Computed values

Calculations on Si2GeSn (space group No. 115) with LDA (remark: doubtful: the gap is so narrow that the bands may be crossed or inverted) yield a computed smallest valence-to-conduction band gap at the same k-point of 0.148 eV.
Calculations on CuGaO2 (space group No. 156) with LDA yield a lattice parameter a of 3.138 Å, a c lattice constant of 5.337 Å, a density of 6.029 g/cm3 and a nearest-neighbor distance averaged over all atoms of 1.876 Å. When CuGaO2 (R-3m) is measured, the density is 6.034 g/cm³ (X-ray).